Simulation summary

PBEsol on HSE06 geometries run on rutile TiO₂ [P4₂/mnm], hydrogen-hydrogen pair (Hᵢ–Hᵢ), charge +1, spin 1/2, about C1 symmetry, nucleus: Ti with 6 O at 1.99 to 2.04 Å, with the most spin (remark: hardly checked against measurements for such a metal; this charge is never the stable one; much of the isotropic part may be the PAW potential's error; the orbital term is left out, and may be large) finished: isotropic ⁴⁷Ti hyperfine coupling a = 11.7 MHz
r²SCAN on HSE06 geometries run on antiferrodistortive TiSrO₃, vacancy-hydrogen pair (V_Sr–Hᵢ), charge 0, spin 1/2, about C1 symmetry, nucleus: Ti with 6 O at 1.84 to 2.10 Å, 2.06 Å from the atom with the most spin (remark: this charge is never the stable one; some of the distortion may be the host's own; in a test radical the isotropic part was over 25% off the all-electron value) finished: isotropic ⁴⁷Ti hyperfine coupling a = 4.70 MHz, axial ⁴⁷Ti hyperfine coupling b (A∥ = a + 2b) = -0.21 MHz
DD-PBE0 on HSE06 geometries run on 4H-SiC, interstitial titanium atom, 4H polytype, charge +3, spin 1/2, about Cs symmetry, nucleus: Ti with 6 C at 1.96 to 2.42 Å and 6 Si at 2.23 to 2.54 Å, part of the defect and with the most spin (remark: transition-metal guests' couplings missed their lab check; much of the isotropic part may be the PAW potential's error; the orbital term is left out, and may be large) finished: isotropic ⁴⁷Ti hyperfine coupling a = 22.1 MHz
PBEsol on HSE06 geometries run on monoclinic HfO₂ [P2₁/c], interstitial titanium atom, charge -1, spin 1/2, about C1 symmetry, nucleus: Ti with 6 O at 2.05 to 2.64 Å and 3 Hf at 2.51 to 2.79 Å, part of the defect and with the most spin (remark: transition-metal guests' couplings missed their lab check; much of the isotropic part may be the PAW potential's error; the orbital term is left out, and may be large) finished: isotropic ⁴⁷Ti hyperfine coupling a = -8.57 MHz